At the HSE06 level, LaCoBN(100) surface (P4/nmm, #129) (t_film = 12.9 Å) (remark: doubtful: it includes the strain energy of another functional's geometry) shows a surface energy of 1.93 J m⁻².
According to HLE17, MgZnSe2(100) surface (Pmn2_1, #31) (t_film = 8.2 Å) has a CBM depth below vacuum of 4.22 eV.